Formula; Symmetry; Theory; Result
C14H17BF2N4; P-1; r2SCAN+rVV10 shifted to the HSE06 gap; "589 nm refractive index for polarization 21° off the c-axis 0.00; refractive index for 589 nm light polarised at an angle of 17° to the a-axis 1.50; n(589 nm) at 34° from the b axis 1.83"
monoclinic Ba1 Ce1 N4 Tc1; P2_1/m, #11; DFT-r2SCAN; "Ba 5p electron count per atom (filled states) 5.9; centroid of the occupied Ba 5p PDOS (E_VBM = 0) -13.64 eV; Ce 5d electron count per atom (filled states) 1.4; centroid of the occupied Ce 5d PDOS (E_VBM = 0) -4.11 eV; Ce 4f electron count per atom (filled states) 1.2; centroid of the occupied Ce 4f PDOS (E_VBM = 0) -0.56 eV"